Simulation summary

| crystal | space group | case | method | remark | result |
|---|---|---|---|---|---|
| ordered Ga$_{0.125}$Al$_{0.875}$N | Cm | B$_{Ga}$, alloy with an ordered atomic arrangement | r²SCAN | - | no. of unpaired electrons for defect charge +1 1; no. of unpaired electrons for defect charge 0 0.0 |
| trigonal Te | P3121 | interstitial W | r2SCAN+rVV10 | the spin is unsure; a lower state may be missing | no. of unpaired electrons for defect charge +3 1; no. of unpaired electrons for defect charge +1 1; no. of unpaired electrons for defect charge -1 1; on-site magnetic moment of W in the +3 charge state, integrated over the PAW sphere 0.62 μB; on-site magnetic moment of W in the +1 charge state, integrated over the PAW sphere 0.63 μB; on-site magnetic moment of W in the -1 charge state, integrated over the PAW sphere 0.23 μB |
| t-zirconia | - | N$_{O}$ | r²SCAN | - | no. of unpaired electrons for defect charge +5 0.0; no. of unpaired electrons for defect charge +4 1; no. of unpaired electrons for defect charge +3 0.0; no. of unpaired electrons for defect charge +2 1; no. of unpaired electrons for defect charge +1 0.0; no. of unpaired electrons for defect charge -1 0.0 |
| rhombohedral Bi2Te3 | R-3m | C on Bi's site | r2SCAN+rVV10 | - | no. of unpaired electrons for defect charge 0 1; no. of unpaired electrons for defect charge -1 0.0; on-site magnetic moment of C in the 0 charge state, integrated over the PAW sphere 0.29 μB |
| 2H-molybdenum diselenide | - | Sn$_{Mo}$ | r2SCAN+rVV10 | the spin is unsure | no. of unpaired electrons for defect charge +1 1; no. of unpaired electrons for defect charge 0 2; no. of unpaired electrons for defect charge -1 1; no. of unpaired electrons for defect charge -2 0.0; on-site magnetic moment of Sn in the +1 charge state, integrated over the PAW sphere 0.00 μB; on-site magnetic moment of Sn in the 0 charge state, integrated over the PAW sphere 0.00 μB |
| 2H-tungsten diselenide | P6$_3$/mmc | Sc$_{W}$ | r2SCAN+rVV10 | the spin is unsure | no. of unpaired electrons for defect charge -2 1; no. of unpaired electrons for defect charge -3 0.0; on-site magnetic moment of Sc in the -2 charge state, integrated over the PAW sphere 0.07 μB |
| o-hafnium oxide | Pca2$_1$ | Ag$_{i}$ | r²SCAN | the spin is unsure; a lower state may be missing | no. of unpaired electrons for defect charge +3 0.0; no. of unpaired electrons for defect charge +2 1; no. of unpaired electrons for defect charge +1 0.0; no. of unpaired electrons for defect charge -1 0.0; on-site magnetic moment of Ag in the +2 charge state, integrated over the PAW sphere 0.36 μB |
| AsGa | - | arsenic-site bromine | r²SCAN | - | no. of unpaired electrons for defect charge +2 0.0; no. of unpaired electrons for defect charge +1 1; no. of unpaired electrons for defect charge 0 0.0; on-site magnetic moment of Br in the +1 charge state, integrated over the PAW sphere 0.05 μB |
| wurtzite aluminum nitride | P6$_3$mc | B$_{Al}$ | r²SCAN | - | no. of unpaired electrons for defect charge +1 1; no. of unpaired electrons for defect charge 0 0.0 |
| alpha-aluminum fluoride | - | Si$_{F}$ | r²SCAN | - | no. of unpaired electrons for defect charge +3 0.0; no. of unpaired electrons for defect charge +2 1; no. of unpaired electrons for defect charge +1 0.0; no. of unpaired electrons for defect charge 0 1; no. of unpaired electrons for defect charge -1 0.0; no. of unpaired electrons for defect charge -2 1 |
| α-Si3N4 | P31c | Zr on Si's site, on the 6c site with 4 N neighbours at a mean 1.74 Å | r²SCAN | the spin is unsure | no. of unpaired electrons for defect charge 0 0.0; no. of unpaired electrons for defect charge -1 1; no. of unpaired electrons for defect charge -3 1; no. of unpaired electrons for defect charge -4 0.0; on-site magnetic moment of Zr in the -1 charge state, integrated over the PAW sphere 0.45 μB; on-site magnetic moment of Zr in the -3 charge state, integrated over the PAW sphere 0.41 μB |
| hexagonal boron nitride | - | Co$_{B}$ | r2SCAN+rVV10 | - | no. of unpaired electrons for defect charge +1 1; no. of unpaired electrons for defect charge -1 3; no. of unpaired electrons for defect charge -2 2; on-site magnetic moment of Co in the +1 charge state, integrated over the PAW sphere 0.84 μB; on-site magnetic moment of Co in the -1 charge state, integrated over the PAW sphere 2.34 μB; on-site magnetic moment of Co in the -2 charge state, integrated over the PAW sphere 1.71 μB |
| α-gallium oxide | - | La$_{Ga}$ | r²SCAN | - | no. of unpaired electrons for defect charge +1 1; no. of unpaired electrons for defect charge 0 0.0 |
| wurtzite cadmium sulfide | - | Ge$_{S}$ | r2SCAN+rVV10 | the spin is unsure | no. of unpaired electrons for defect charge +4 0.0; no. of unpaired electrons for defect charge +2 0.0; no. of unpaired electrons for defect charge +1 3; no. of unpaired electrons for defect charge 0 2; no. of unpaired electrons for defect charge -1 1; on-site magnetic moment of Ge in the +1 charge state, integrated over the PAW sphere 0.82 μB |
| sphalerite (zinc sulfide) | - | Sb$_{S}$ | r²SCAN | the spin is unsure | no. of unpaired electrons for defect charge +1 2; no. of unpaired electrons for defect charge 0 1; no. of unpaired electrons for defect charge -1 0.0; on-site magnetic moment of Sb in the +1 charge state, integrated over the PAW sphere 0.51 μB |
| zinc blende Ge$_{0.5}$Si$_{0.5}$ | F-43m | K$_{Si}$ | r²SCAN | - | no. of unpaired electrons for defect charge +1 0.0; no. of unpaired electrons for defect charge 0 1; no. of unpaired electrons for defect charge -1 0.0; on-site magnetic moment of K in the 0 charge state, integrated over the PAW sphere 0.04 μB |